DFT results

r²SCAN ΔSCF on r²SCAN+rVV10 geometries predicts that a surface Zr atom (bonded to 6 O, and to O of the adsorbate; 1.6 Å below the adsorbate-free surface's top heavy atom) beside adsorbed atomic O on OH-terminated m-ZrO₂(-111) (4.5 bridging OH nm⁻²) (coverage = 0.75/nm2) (remark: its lab check passed, but had no case like this; its calibration, in a metal, may not carry over; a bond of the surface opens; less sure for a transition metal in a compound) has an EB(Zr 3d5/2) (adsorbate-free surface E_vac = 0, calibrated to one experimental line) of 186.04 eV.